Computed values

[DFT (PBEsol)] Zr2HfCN2 in #139: elastic modulus C33 = 551.1 GPa, elastic modulus C44 = 154.4 GPa, free-carrier plasma energy averaged over all directions = 6.782 eV, intraband plasma frequency ωp (E ∥ ab) = 7.204 eV, free-carrier plasma energy in the c direction = 5.848 eV, orientation-averaged ρλ product = 9.933 10⁻¹⁶ Ω m²
[DFT (PBEsol)] AuCu3Sn4 in #10 (remark: doubtful: the k-mesh, or the interpolation on it, may be too coarse): mean density of states in a window of roughly ±0.2 eV centred on EF = 0.323 states/eV per atom
[DFT-LDA] MnCoNi4Al4 in P4mm: mean density of states in a window of roughly ±0.2 eV centred on EF = 0.511 states/eV per atom, spin polarisation of the electronic states near the Fermi level = 9.29 %, highest spin moment of any atom = 3.052 μB
[PW91] Fe6GeSi in #123, +2% isotropic strain within the (001) plane: magnetic moment per atom = 1.57 Bohr magnetons per atom
[r2SCAN meta-GGA] Zn3CdS3Se in #38: isotropic shear modulus μ (Hill approximation) = 27.27 GPa, Young's modulus (Voigt–Reuss–Hill average) = 72.23 GPa, Poisson's ratio (Hill) = 0.325, aggregate compressional wave velocity VP = 4.767 km/s, transverse sound velocity vt of the polycrystalline aggregate = 2.430 km/s
[PBE+U] FeNiTi2O6 in #146: formation energy from the elements = -2.67 eV atom⁻¹
[MACE-MPA-0 (machine-learned potential)] La3AlO6 in P3m1 (remark: without LO-TO splitting): highest phonon wavenumber at q = 0 (without LO–TO splitting) = 675 cm⁻¹
[PBE+SOC] ScTaCd2As2 in #22, in the unit cell of ScTaGa2As2: mean density of states in a window of roughly ±0.2 eV centred on EF = 0.709 states/eV per atom